Calculated properties

| Formula | Space group | Theory | Result |
|---|---|---|---|
| Tl₃Dy₃HfS₈ | R3̄m | r2SCAN+rVV10 shifted to the HSE06 gap | static index of refraction (electronic only) 2.55; ε∞ 6.48; 589 nm refractive index 2.75; birefringence in the long-wavelength limit 0.060; optical anisotropy Δn (589 nm) 0.084; energy at which direct absorption first reaches 1 per micrometre 2.75 eV |
| PtGa₃ | Cmcm | DFT-r2SCAN | unscreened Drude plasma energy 5.35 eV; minimum Drude plasma frequency over polarization directions 4.70 eV; energy of the lowest-lying plasmon 15.96 eV; solar absorptivity of the opaque material 38 %; fraction of daylight transmitted by a 10-nm-thick film 14 %; hyperbolic bandwidth 0.00 eV |
| K₆Au₂ICl₃ | C2/m | r2SCAN+rVV10 | formation energy -1.5 eV atom⁻¹ |
| Pb(OH)Cl | Pnma | r2SCAN shifted to the HSE06 gap | energy at which direct absorption first reaches 1 per micrometre 4.52 eV; calculated absorption threshold measured from the band-gap energy 0.08 eV; energy at which direct absorption first reaches 10 per micrometre 5.09 eV; direct absorption coefficient at 589 nm 0.00 per μm; ideal PCE at 0.5 μm absorber thickness (direct transitions only) 0.0 % |
| Tl3La3HfS8 | R-3m | r2SCAN with spin–orbit coupling | valence-band spin splitting Δv 0.00 meV; spin-splitting parameter α of the valence band 0.00 eV Å; spin-orbit-induced spin splitting in the conduction band 0.00 meV; conduction-band spin-splitting coefficient α 0.00 eV Å |
| NiGa₄ | Im3̄m | DFT-r2SCAN | density of states at the Fermi energy 0.45 per eV per atom |
| CeCoSiH | P4/nmm | DFT-HSE06 | calculated bandgap 0.0 eV |
| Na₂PuAlH₈ | P2/m | DFT-r2SCAN | electron band mass 0.88 m_e |
| Rb₃KU₂Te₆ | C2/m | r2SCAN+rVV10 | hole effective mass along b 0.60 m_e; mh* (3° from c) 26 m_e |
| Ba₃InP₃ | Cmce | r2SCAN+rVV10 | mean Bader effective charge QB of Ba 1.34 e; mean Bader effective charge QB of In 0.71 e; mean Bader effective charge QB of P -1.58 e |
| ScMo₂ | P6₃/mmc | DFT-r2SCAN | partial DOS of Sc 3d states at EF per eV and Sc atom 0.91; partial DOS of Mo 4d states at EF per eV and Mo atom 0.91 |
| Ca₂ScZrO₆ | P2₁/c | DFT-r2SCAN | absolute value of eQV_zz/h at the scandium nucleus 5.45 MHz; highest ν_NQR(Sc) 1.06 MHz; zz component of the Zr electric-field-gradient tensor in its principal axis system 2.84 ×10²¹ V/m²; Zr quadrupolar asymmetry parameter ηQ 0.48; absolute value of eQV_zz/h at the zirconium nucleus 12.1 MHz; highest ν_NQR(Zr) 3.48 MHz |